Calculations on the reaction NH3* → NH2* + H* on Rh(211) precovered with 9.4 NH per nm² (1.07 nm² cell) with optB88-vdW//rev-vdW-DF2 (remark: the same calculation in rev-vdW-DF2 missed its lab check on clean surfaces' barriers) yield an activation energy (Ea) relative to the adsorbed reactant state of 1.15 eV, a reverse activation barrier from the separately adsorbed products of 1.02 eV and an Ea,app (from the gas-phase reactant) of 0.59 eV.

With rev-vdW-DF2, we obtain for bond scission in SiF4* giving SiF3* + F* on Si-terminated tetragonal WSi2(112) after adsorption of an additional 14.5 Si atoms nm⁻² (1.24 nm² cell) (remark: this method missed its lab check on clean surfaces' barriers; an adsorbed state may be short-lived; the barrier may be far too high, as the path may not begin at the reactant's lowest pose; the search may have missed a lower arrangement of the layer; DFT didn't follow the whole path) an activation energy (Ea) relative to the adsorbed reactant state of 0.72 eV.

Calculations on the reaction Ir(hfac)(CO)2* → Ir(CF3C(O)CC(CF3)O)(CO)2* + H* on Ir(211) precovered with 2.2 Si per nm² (1.82 nm² cell, hfac: hexafluoroacetylacetonate) with optB88-vdW//rev-vdW-DF2 (remark: the same calculation in rev-vdW-DF2 missed its lab check on clean surfaces' barriers) yield an activation energy (Ea) relative to the adsorbed reactant state of 0.90 eV and an Ea,app (from the gas-phase reactant) of -2.51 eV.

Calculations on the reaction SiH2Cl2* → SiH2Cl* + Cl* on Si-terminated IrSi(011) (axes b < a < c) precovered with 7.6 Si per nm² (1.57 nm² cell) with r²SCAN+rVV10//rev-vdW-DF2 (remark: the same calculation in rev-vdW-DF2 missed its lab check on clean surfaces' barriers) yield an activation energy (Ea) relative to the adsorbed reactant state of 0.47 eV and an Ea,app (from the gas-phase reactant) of 0.01 eV.

Calculations on the reaction Ni(iPr-dad)2* → Ni(CH3CH(CH3)NCHCHNC(CH3)CH3)(iPr-dad)* + H* on Ni/Si-terminated NiSi(111) precovered with 3.9 Cl per nm² (1.54 nm² cell, iPr-dad: 1,4-diisopropyl-1,4-diazabutadiene) with r²SCAN+rVV10//rev-vdW-DF2 (remark: the same calculation in rev-vdW-DF2 missed its lab check on clean surfaces' barriers; includes a transfer of charge that depends on the cell, and is probably overstated; the layer rearranges into a higher form than its reference, and a lower one may exist; the search may have missed a lower arrangement of the layer) yield an activation energy (Ea) relative to the adsorbed reactant state of 0.28 eV.

Calculations on the reaction MoH2Cp2* → MoH2(Cp)* + (Cp)* on Mo(110) precovered with 10.3 CO per nm² (1.75 nm² cell) with r²SCAN+rVV10//rev-vdW-DF2 (remark: the same calculation in rev-vdW-DF2 missed its lab check on clean surfaces' barriers; an adsorbate's ring lies on the surface, and has nearly left its metal; an adsorbed state may be short-lived; the saddle has no imaginary mode on a rigid slab) yield an activation energy (Ea) relative to the adsorbed reactant state of 0.56 eV.

Calculations on the reaction C2H5* → CH3* + CH2* on Si-terminated HfSi(210) (axes b < c < a) with r²SCAN+rVV10//rev-vdW-DF2 (remark: the same calculation in rev-vdW-DF2 missed its lab check) yield an activation energy (Ea) relative to the adsorbed reactant state of 1.36 eV.

With optB88-vdW//rev-vdW-DF2, we obtain for the splitting of surface-bound Si2H6 into adsorbed SiH3SiH2 and one hydrogen adatom on the silicon-terminated (110) face of Mo3Si precovered with 5.9 iodine atoms per square nanometer (1.35 nm² cell) (remark: the same calculation in rev-vdW-DF2 missed its lab check on clean surfaces' barriers; it may split as it lands; getting through the layer probably has a higher barrier) an activation energy (Ea) relative to the adsorbed reactant state of 0.68 eV.

Calculations on the reaction CH3N(CH3)CH2CH2NCH2* → CH3N(CH3)CH2CH2NCH* + H* on Al-terminated Ni2Al3(10-11) with rev-vdW-DF2 (remark: this method missed its lab check) yield an activation energy (Ea) relative to the adsorbed reactant state of 0.73 eV and an Ea,app (from the gas-phase reactant) of -2.42 eV.

Calculations on CoH(PF3)4* → Co(PF3)4* + H* on Si-terminated CoSi2(111) with 8.1 H nm⁻² preadsorbed (1.49 nm² cell) with optB88-vdW//rev-vdW-DF2 (remark: the same calculation in rev-vdW-DF2 missed its lab check on clean surfaces' barriers; the layer has a lower arrangement that the search missed) yield an activation energy (Ea) relative to the adsorbed reactant state of 0.28 eV, an Ea,app (from the gas-phase reactant) of -0.76 eV and a change in transition-state energy from the clean surface, with both energies relative to the gas of -0.89 eV.

With optB88-vdW//rev-vdW-DF2, we obtain for Hf(NH3)I4(ads) → Hf(NH3)I3(ads) + I(ads) on HfN(100) with mixed Hf/N termination (remark: the same calculation in rev-vdW-DF2 missed its lab check) an activation energy (Ea) relative to the adsorbed reactant state of 0.45 eV.

Calculations on *SiFCH3 → *SiCH3 + *F over Pt(111) with rev-vdW-DF2 (remark: this method missed its lab check; the top lies below the separated reactants or products) yield an activation energy (Ea) relative to the adsorbed reactant state of 1.43 eV.

With RPBE//rev-vdW-DF2, we obtain for the elementary step *CH3CHC → *CH2CHC + *H over Sc/Si-terminated ScSi(010) (lattice parameters ordered c < a < b) an activation energy (Ea) relative to the adsorbed reactant state of 0.91 eV.

Calculations on the decomposition of SiH3CH3* to CH3* + SiH3* on Cl-covered Co/Si-terminated CoSi(100) at 8.5 Cl/nm² (1.17 nm² cell) with optB88-vdW//rev-vdW-DF2 (remark: the same calculation in rev-vdW-DF2 missed its lab check on clean surfaces' barriers; the surface itself rearranges; the saddle has no imaginary mode on a rigid slab; the layer rearranges into a higher form than its reference, and a lower one may exist) yield an activation energy (Ea) relative to the adsorbed reactant state of 3.28 eV and a reverse activation barrier from the separately adsorbed products of 1.73 eV.

With RPBE//rev-vdW-DF2, we obtain for the ligand dissociation step AlH2(Me-amd)(ad) → AlH2(ad) + Me-amd(ad) on copper (111) (Me-amd: N,N'-dimethylacetamidinate) (remark: DFT didn't follow the whole path; the reactant is unbound in this method, so this means little) an activation energy (Ea) relative to the adsorbed reactant state of 0.61 eV.

With optB88-vdW//rev-vdW-DF2, we obtain for the reaction Cu(acac)2* → Cu(acac)* + acac* on Al-terminated θ-CuAl2(001) precovered with 1.1 acac per nm² (1.83 nm² cell, acac: acetylacetonate) (remark: the same calculation in rev-vdW-DF2 missed its lab check on clean surfaces' barriers; it may split as it lands; the saddle has no imaginary mode on a rigid slab) an activation energy (Ea) relative to the adsorbed reactant state of 0.08 eV.

With optB88-vdW//rev-vdW-DF2, we obtain for the surface step Ti(CH3)Cl3* → TiCl3* + CH3* on Si-terminated C54-TiSi2(111) with a preadsorbed Cl coverage of 10.3 nm⁻² (1.36 nm² cell) (remark: the same calculation in rev-vdW-DF2 missed its lab check on clean surfaces' barriers; the surface itself rearranges; the layer rearranges into a lower form than its reference; it may split as it lands; the layer has a lower arrangement that the search missed; counts from the reactant's rearranged layer; may include a further rebuilding of the surface) an activation energy (Ea) relative to the adsorbed reactant state of 1.11 eV.

Calculations on the elementary step Ru(C2H5)Cp(CO)2* → Ru(CH3CH)Cp(CO)2* + H* on the Ru(0001) surface precovered with 7.5 NH species per nm² (1.59 nm² cell) with rev-vdW-DF2 (remark: this method missed its lab check on clean surfaces' barriers; the layer has a lower arrangement that the search missed; only an estimate, as no saddle converged) yield an activation energy (Ea) relative to the adsorbed reactant state of 0.63 eV, an Ea,app (from the gas-phase reactant) of -1.36 eV and a change in transition-state energy from the clean surface, with both energies relative to the gas of 1.17 eV.

Calculations on bond scission in Si2Cl6* giving SiCl2SiCl3* + Cl* on Si-terminated tetragonal MoSi2(112) after adsorption of an additional 16.9 Si atoms nm⁻² (1.24 nm² cell) with optB88-vdW//rev-vdW-DF2 (remark: the same calculation in rev-vdW-DF2 missed its lab check on clean surfaces' barriers; the surface itself rearranges; the layer rearranges into a lower form than its reference; the layer has a lower arrangement that the search missed; counts from the reactant's rearranged layer; DFT didn't follow the whole path) yield an activation energy (Ea) relative to the adsorbed reactant state of 0.25 eV.

Calculations on the AlHCl* → AlCl* + H* step on the (001) face of Al/Cu-terminated η2-CuAl, indexed with b < c < a with rev-vdW-DF2 (remark: this method missed its lab check) yield an activation energy (Ea) relative to the adsorbed reactant state of 0.70 eV.

With RPBE//rev-vdW-DF2, we obtain for the reaction Al(N(CH3)2)* → Al* + N(CH3)2* on Al/Rh-terminated RhAl(110) precovered with 5.9 P per nm² (1.01 nm² cell) (remark: the surface itself rearranges; the barrier may be too high, as the path starts above the reactants' lowest state) an activation energy (Ea) relative to the adsorbed reactant state of 1.18 eV and a reverse activation barrier from the separately adsorbed products of 0.19 eV.

Calculations on the decomposition of N,N′-dimethylacetamidinate (Me-amd*) to CH3NC(CH3)NCH2* + H* on Co(0001) (Me-amd: N,N'-dimethylacetamidinate) with rev-vdW-DF2 (remark: this method missed its lab check) yield an activation energy (Ea) relative to the adsorbed reactant state of 0.61 eV.

With optB88-vdW//rev-vdW-DF2, we obtain for the reaction NbCl5* → NbCl4* + Cl* on Si-terminated NbSi2(10-12) precovered with 5.2 I per nm² (1.53 nm² cell) (remark: the same calculation in rev-vdW-DF2 missed its lab check on clean surfaces' barriers; only an estimate, as no saddle converged) an activation energy (Ea) relative to the adsorbed reactant state of 0.24 eV.

With rev-vdW-DF2, we obtain for the reaction SiH2I2* → SiHI2* + H* on Si-terminated MnP-type RhSi(011) (axes b < a < c) precovered with 12.6 Si per nm² (1.58 nm² cell) (remark: this method missed its lab check on clean surfaces' barriers; the search may have missed a lower arrangement of the layer) an activation energy (Ea) relative to the adsorbed reactant state of 0.29 eV, a reverse activation barrier from the separately adsorbed products of 1.10 eV and an Ea,app (from the gas-phase reactant) of -0.35 eV.